Simulation summary

Task: estimate the r2SCAN meta-GGA result for a Zn atom (bonded to 4 O at 1.94 to 2.05 Å) in amorphous gallium zinc oxide with an atomic Ga:Zn ratio of 1:5 (defect-free, quenched sample 3) (remark: such values missed their lab check; a learned potential made the glass).
Answer: ⁶⁷Zn quadrupolar coupling constant C_Q -14.3 MHz and asymmetry parameter of the nuclear quadrupole interaction 0.75

Q: What does HSE06 on r2SCAN geometries give for a Zn atom (bonded to 4 O at 1.93 to 1.96 Å) in amorphous gallium zinc oxide with an atomic Ga:Zn ratio of 1:2 (defect-free, quenched sample 7) (remark: such values missed their lab check; a learned potential made the glass)?
A: The ⁶⁷Zn quadrupolar coupling constant C_Q is 8.8 MHz.